With GGA-PBEsol, we obtain for Cs4Ca2TeS3 (No. 8) a direction-averaged hole mass mh (harmonic mean) of 1.186 m0, a Γ-point frequency of the computational cell's topmost phonon branch of 300.0 cm-1 and a ΔH_mix relative to Cs2CaTe2 (Ibam) and Cs2CaS2 (Ibam) of 4.811 meV atom⁻¹.

Calculations on Ir4Fe (R-3m) with PBEsol+SOC yield a computed Eg of 0.00 eV.